Computed values

Calculations on the (10-10) surface of V6Au (space group R-3) (12.9 Å film) with PBEsol yield a vacuum work function of 4.4 eV.
Calculations on Rb₄K₂AsP (space group #12) with HSE06 yield an atomic volume of 40 A^3/atom.
With HSE06, we obtain for Fe₅Al₂ (space group #166) a net spin moment of 1.9 μB/atom.
Calculations on In₄AsP₃S₈Se₈ (space group #5) with r2SCAN yield an atomic volume of 27 A^3/atom.
Calculations on the (100) surface of AuSb (space group Pnma) (12.3 Å film) with optB86b-vdW yield a vacuum work function of 4.5 eV.
Calculations on the (112̄0) TiTaW surface (space group #156) (4.5 Å thick) with r2SCAN+D3(BJ) yield an electronic density of states near the Fermi level (within about 0.2 eV) of 1.501 states/eV per atom.
Calculations on the (010) La₃Al₃Si surface (space group #44) (4.4 Å thick) with r2SCAN yield a vacuum work function of 3.1 eV.
Calculations on a scandium dopant on a hafnium site in HfTe₅ (space group #63) (substituted fraction x = 1/6) with HSE06 yield a calculated HOMO-LUMO energy gap ΔEHL of 0.000 eV.
Calculations on a bromine dopant on a sulfur site in PtPS (space group #198) (substituted fraction x = 1/16) with PBEsol yield a substitution energy of 1.5 eV.
Calculations on an indium dopant on a zinc site in a sheet of SnZnSSe (substituted fraction x = 1/9) with PBEsol (remark: doubtful) yield a vacuum work function of 4.1 eV.
With HISS, we obtain for the (100) surface of Fe7Si (space group I4/mmm) (5.9 Å film) (remark: doubtful: the cells may be in different spin or electronic states, so their differences needn't come from the stated change) a net spin moment of 2.5 μB/atom.
Calculations on In substituting for Ge in LaAuGe (space group P-6m2) (1 in 12) with r2SCAN+SOC yield an electronic density of states near the Fermi level (within about 0.4 eV) of 0.558 states/eV per atom.
With r2SCAN-L, we obtain for Ca₂CuO₃ (space group #71) an electronic density of states near the Fermi level (within about 0.4 eV) of 0.133 states/eV per atom.
With HSE06, we obtain for Ca5AuSi2 (space group Fmmm) (remark: doubtful: the average over energy may be far from the value at the Fermi level itself, and can even change the other way) an electronic density of states near the Fermi level (within about 0.4 eV) of 0.428 states/eV per atom.
Calculations on a neutral Se vacancy (site 3 of 3) in SnGeSSe3 (space group C2/m) (24-atom cell) with r2SCAN+D3(BJ) yield a mean outward NN displacement Δr around the defect of 0.110 Å and a largest displacement magnitude among host-lattice atoms of 0.365 Å.
Calculations on cobaltite (CoAsS) with r2SCAN yield an E_form of -0.5 eV atom⁻¹.